DFT results

Compound & Space group & Method & Result \\
\hline
(110)-oriented cubic Co1 Ga2 Ru1 surface & Fm-3m & DFT-r2SCAN & r²SCAN adsorption energy E$_{ads}$ of molecularly adsorbed H$_2$O -0.43 eV \\
(100)-oriented monoclinic Cd1 Cu2 S2 Se2 Sn1 surface & C2 & DFT-r2SCAN & specific surface energy 0.30 J/m^2 \\